Computed values

Compound	System	Method	Remark	Result
(101) surface of α-cristobalite SiO₂ with 4.9 Q³ silanols/nm²	band of the O-H stretch of OH bonded to Hf and Si (one mode per cell) at the reacting site after the step Hf-O-H* + SiCl4 → Hf-O-SiCl3* + HCl (earlier: HfCl4 binds at O-H and loses Cl as HCl, then H2O replaces the grafted group's Cl with OH, releasing HCl (three times)), 1.6 nm² supercell	rev-vdW-DF2	not checked against measurements; the product may have lower forms	per-cell infrared absorption intensity for light polarized normal to the surface 10 km/mol
Al-terminated Al₃Ti(110) with an adsorbed Ti atom	-	optB88-vdW//rev-vdW-DF2	the same calculation in rev-vdW-DF2 missed its lab check	formation energy referenced to solid Ti 0.79 eV
W(110) (clean surface)	(cyclopentadienyl)tris(dimethylamido)hafnium adsorbed on a full inhibitor layer of aniline (bound by aniline → C6H6N* + ½ H2; 2.0 per nm²), less one molecule per cell,, 1.48 nm² surface unit cell	transition-state theory on rev-vdW-DF2//r²SCAN+rVV10	not checked against measurements; with estimated vibrations	Arrhenius activation energy of molecular desorption at 250 °C 2.01 eV; log10 of the molecular desorption rate constant in s⁻¹ at 150 °C 0.0; log10 of the molecular desorption rate constant in s⁻¹ at 250 °C 4.6; log10 of the molecular desorption rate constant in s⁻¹ at 350 °C 7.7
gas-phase dissociation C2H3Cl⁻ (in loosely held pieces) → CHCl + CH2⁻	parent molecule: chloroethylene	ωB97M-V//ωB97X-D3(BJ)	not checked against measurements; a ground state's spin is unsure; the ion is at best metastable	dissociation energy at 0 K 6.23 eV
the gas-phase dissociative ionization e⁻ + Al(vinyl)Cl2 → Al(vinyl)Cl⁺ + Cl + 2 e⁻	-	ωB97M-V//ωB97X-D3(BJ)	not checked against measurements	0 K thermochemical threshold energy 12.05 eV
bond cleavage in CCHCCHC* to yield CCHC* and CHC* on the Si-terminated TiSi(210) slab (bulk cell with b < c < a)	-	rev-vdW-DF2	this method missed its lab check; the barrier may be too low, as DFT didn't follow the whole path	activation energy from the adsorbed reactant 1.29 eV
Si vacancy with added 2 H near the interface of SiO2 on Si(001) (model 3)	3.4 Å from interface 1 on the Si side	HISS	one site in one model; a nearby site is lower; a lower state of another sort isn't counted; includes a wider rearrangement of the stack; not checked against measurements	passivation reaction energy ΔE_r (products minus reactants, H₂ molecules as the atom reservoir, E_F at mid-gap of Si) -1.56 eV
gaseous In(SiCl3)Cl2	name: dichloro(trichlorosilyl)indium	ωB97M-V//ωB97X-D3(BJ)	-	energy of the relaxed cation relative to the cation at the neutral geometry -0.79 eV; energy change of the anion on relaxation from the neutral geometry -1.33 eV
HF attack on a Ga(OH)₂(H₂O)-PH₂ cluster representing GaP with Ga–P bond rupture in aqueous medium	1 further explicit water, etchant at 1 mol/L, a path on which the metal first binds the new group	PBE0-D3(BJ)/SMD//B3LYP-D4	this method missed its lab check; the change with temperature is unreliable; the metal has fewer neighbors than in many solids, so may react far more easily than its film; the metal may hold too few waters; ωB97M-V's barriers on metals are below measured ones	base-10 logarithm of the per-bond Eyring rate in s⁻¹ at 80 °C and an etchant concentration of 1 mol L⁻¹ 4.2
hexagonal lanthanum oxide	Sb_{La}	DD-RSH-CAM	a further charge may be stable	highest stable charge state 2 e; lowest charge state that is stable 0.00 e
bare Mo(110) slab	F atom (bonded to 3 Mo of the surface; one of 3 alike) of reacted ClF3 (split into Cl (on Mo) and 3 × F (on Mo)), coverage = 0.89/nm2	RPBE ΔSCF on r²SCAN+rVV10 geometries	its lab check passed, but had no case like this; other products may be lower	F 1s core-level binding energy relative to E_F (calibrated against one experimental peak) 684.59 eV
amorphous Si₃N₄ with 4.3 NH₂ and 4.3 NH per 100 Å² of surface	reaction N-H* + RuCp2 → N-Ru(C5H5)* + CpH (RuCp2 = bis(cyclopentadienyl)ruthenium) at a full inhibitor layer of acetic acid (bound by AcOH + NH2* → C2H3O2* + NH3; 4.3 per nm²), 1.16 nm² periodic slab, gas held at 10 Pa	transition-state theory on ωB97M-V//r²SCAN+rVV10	not checked against measurements; its edge-sharing tetrahedra may be unusually reactive; one patch of a glass that a learned potential made; the slab has a lower form; with estimated vibrations	log10 of the net rate per site in s⁻¹ at 150 °C, ignoring competing reactions -32.9; log10 of the net rate per site in s⁻¹ at 250 °C, ignoring competing reactions -26.8; log10 of the net rate per site in s⁻¹ at 350 °C, ignoring competing reactions -22.5